Task: estimate the vdW-DF3-opt1 result for the ordered Hf0.5Ti1.5Cu(110) surface (P4mm) (6.3 Å film).
Answer: vacuum work function 4.11 eV

Q: What does DFT-r2SCAN give for the Ca2Cu3(11-20) surface (P-3m1) (8.2 Å film)?
A: The vacuum work function is 3.30 eV.

Q: What does MS-PBEl give for the Nb2Si2W(100) surface (P4/mbm) (13.1 Å film)?
A: The vacuum work function is 4.29 eV.

Task: estimate the SCAN+rVV10 result for the Ag2GaY8(100) surface (C2/m) (8.4 Å film).
Answer: vacuum work function 3.24 eV

Q: What does DFT-PBEsol give for the Al6Co5Fe(010) surface (Cmmm) (12.0 Å film)?
A: The vacuum work function is 4.91 eV.

Task: estimate the HISS result for the AgAlZr(110) surface (Cmcm) (9.1 Å film).
Answer: vacuum work function 3.23 eV

Q: What does DFT-r2SCAN give for the Ag5BiMg4(110) surface (P4/mmm) (4.8 Å film)?
A: The vacuum work function is 3.82 eV.

Q: What does r2SCAN+rVV10 give for the (0001) surface of Ba3CrN3 (P63/m) (13.5 Å film)?
A: The vacuum work function is 2.29 eV.

Task: estimate the DFT-r2SCAN result for the Mo6Ta(0001) surface (R-3m) (6.4 Å film).
Answer: vacuum work function 3.87 eV

Task: estimate the SOGGA result for the Cu3SbTe4(100) surface (I-42m) (15.1 Å film).
Answer: vacuum work function 4.86 eV

Q: What does DFT-HSE06 give for the Bi2PtSr6(10-10) surface (P-62m) (7.6 Å film)?
A: The vacuum work function is 2.57 eV.

Q: What does r2SCAN+SOC give for the Nb2TaW3(110) surface (P4/mmm) (6.8 Å film)?
A: The vacuum work function is 4.76 eV.